Computed values

HfZr2CN2 [P3m1] by DFT-PBE -> formation energy -1.5 eV/atom